DFT results

formula  space group  case  functional  remark  surface energy per unit area [J/m^2]
FeCo2Al8(001) surface  Immm, #71  5.3 Å thick  DFT-PBEsol  not the ground state  1.93
Fe7Co2  P-3m1  (0001) surface, 21.8 Å film  EAM (force field)  -  1.98